Computed values

With harmonic transition-state theory on r2SCAN+rVV10//rev-vdW-DF2, we obtain for the reaction NiCp(NO)* → Ni(Cp)* + NO* on Si-terminated NiSi2(111) (remark: the same calculation in rev-vdW-DF2 missed its lab check on barriers; the surface itself rearranges) a log10 of the site-normalized backward rate constant in s⁻¹ at unit coverages, 300 °C of 7.5.